Simulation summary

With PBE, we obtain for the (100) surface of Re2SiGe (space group P21) (4.8 Å film) (remark: doubtful: it includes the strain energy of another functional's geometry) a surface formation energy of 1.48 J m-2.

With PBEsol, we obtain for ScBC(11-20) surface (space group P6<sub>3</sub>/mmc) (5.8 Å thick) a surface formation energy of 2.55 J m-2.

With LDA, we obtain for the (010) surface of CdSb (space group Pbca) (12.2 Å film) a surface formation energy of 0.47 J m-2.

Calculations on AlTaO<sub>4</sub>(0 0 1) surface (space group C2/m) (12.3 Å thick) with PBE (remark: doubtful: it includes the strain energy of another functional's geometry) yield a surface formation energy of 0.65 J m-2.

Calculations on the (100) surface of GeSiO4 (space group Cmmm) (9.2 Å film) with MACE-MPA-0 (machine-learned potential) yield a surface formation energy of 1.20 J m-2.

With MACE-MPA-0 (machine-learned potential), we obtain for TiNbSi<sub>4</sub>(1 1 0) surface (space group F222) (6.2 Å thick) a surface formation energy of 2.28 J m-2.

Calculations on MoSiC<sub>2</sub>(11-20) surface (space group R3m) (4.7 Å thick) with PET-OMAD-S (machine-learned potential) yield a surface formation energy of 2.12 J m-2.

With PET-OMat-S (machine-learned potential), we obtain for the (0001) surface of Mn3Sn (space group P63/mmc) (6.4 Å film) a surface formation energy of 1.39 J m-2.

With vdW-DF-cx, we obtain for Si<sub>3</sub>Ge<sub>2</sub>C<sub>3</sub>(1 1 0) surface (space group Fmm2) (9.5 Å thick) (remark: doubtful: it includes the strain energy of another functional's geometry) a surface formation energy of 1.89 J m-2.

With PBEsol, we obtain for the (110) surface of vacancy-ordered double perovskite Cs2WCl6 (space group Fm-3m) (14.3 Å film) a surface formation energy of 0.11 J m-2.

Calculations on MgScGaO<sub>4</sub>(11-20) surface (space group R3m) (6.6 Å thick) with r²SCAN yield a surface formation energy of 1.36 J m-2.

With MACE-MPA-0 (machine-learned potential), we obtain for BaAl<sub>2</sub>Si<sub>2</sub>(0 1 0) surface (space group Pnma) (6.4 Å thick) a surface formation energy of 0.76 J m-2.

Calculations on L12 TiPt<sub>3</sub>(1 1 1) surface (space group Pm-3m) (11.3 Å thick) with optB88-vdW (remark: doubtful: it includes the strain energy of another functional's geometry) yield a surface formation energy of 2.02 J m-2.

With LDA, we obtain for BAlN<sub>2</sub>(0 1 0) surface (space group Pmn2<sub>1</sub>) (5.0 Å thick) (remark: doubtful: it includes the strain energy of another functional's geometry) a surface formation energy of 6.08 J m-2.

With MACE-MPA-0 (machine-learned potential), we obtain for ReCoP(0 0 1) surface (space group Pnma) (10.1 Å thick) a surface formation energy of 2.20 J m-2.

Calculations on Ga<sub>4</sub>AlAs<sub>4</sub>Sb(0 1 0) surface (space group Cm) (4.1 Å thick) with PBEsol yield a surface formation energy of 0.55 J m-2.

Calculations on Ti<sub>2</sub>Co<sub>2</sub>NiSi<sub>4</sub>(11-20) surface (space group P3m1) (5.6 Å thick) with SevenNet-l3i5 (machine-learned potential) yield a surface formation energy of 1.66 J m-2.

With PBE, we obtain for Ru(3 1 1) surface (space group Fm-3m) (6.9 Å thick) a surface formation energy of 2.93 J m-2.

Calculations on Ge<sub>2</sub>N<sub>2</sub>O(0 1 0) surface (space group Cmc2<sub>1</sub>) (11.7 Å thick) with PBE yield a surface formation energy of 1.44 J m-2.

With PBEsol, we obtain for AlB<sub>3</sub>N<sub>2</sub>P<sub>2</sub>(0 1 0) surface (space group Cm) (4.6 Å thick) a surface formation energy of 1.01 J m-2.

Calculations on In<sub>2</sub>GaAs<sub>3</sub>(1 0 0) surface (space group I-4m2) (4.2 Å thick) with PET-OMat-S (machine-learned potential) yield a surface formation energy of 0.38 J m-2.

Calculations on WMoSi<sub>4</sub>(1 0 0) surface (space group C2/m) (3.9 Å thick) with PBEsol (remark: doubtful: it includes the strain energy of another functional's geometry) yield a surface formation energy of 2.62 J m-2.

With PBE, we obtain for TaWN<sub>2</sub>(11-20) surface (space group P-6m2) (7.3 Å thick) a surface formation energy of 2.12 J m-2.

With PET-OMat-S (machine-learned potential), we obtain for the (001) surface of Ti3Sn2Sb2 (space group C2/m) (10.7 Å film) a surface formation energy of 0.54 J m-2.

With LDA, we obtain for tetragonal GeO<sub>2</sub>(0 0 1) surface (7.2 Å thick) a surface formation energy of 2.64 J m-2.

Calculations on W(1 1 0) surface (6.7 Å thick) with PW91 (remark: doubtful: it includes the strain energy of another functional's geometry) yield a surface formation energy of 3.24 J m-2. Measurements on W (Im-3m) find a mean surface energy of 2.8 J/m² (solid-vapor surface).

With PBE, we obtain for NaCl-type SnSb(0 0 1) surface (12.4 Å thick) a surface formation energy of 0.22 J m-2.

Calculations on α-Ga<sub>2</sub>O<sub>3</sub>(0001) surface (6.7 Å thick) with rVV10 (remark: doubtful: it includes the strain energy of another functional's geometry) yield a surface formation energy of 1.39 J m-2.

Calculations on MgHg<sub>2</sub>(0 0 1) surface (space group C2/m) (13.5 Å thick) with r²SCAN (remark: doubtful: it includes the strain energy of another functional's geometry) yield a surface formation energy of 0.59 J m-2.

Calculations on Na(0 0 1) surface (space group Pm-3n) (7.5 Å thick) with PET-OMAD-S (machine-learned potential) yield a surface formation energy of 0.22 J m-2. Measurements on Na (bcc, Im-3m) find a mean surface energy of 0.273 J/m² (polycrystal, ultrasonic measurement).

With MACE-MPA-0 (machine-learned potential), we obtain for Co<sub>2</sub>Cu(10-10) surface (space group P-3m1) (8.5 Å thick) a surface formation energy of 2.21 J m-2.

Calculations on In<sub>2</sub>AlAs<sub>3</sub>(1 0 0) surface (space group I-4m2) (8.5 Å thick) with PBEsol (remark: doubtful: it includes the strain energy of another functional's geometry) yield a surface formation energy of 0.61 J m-2.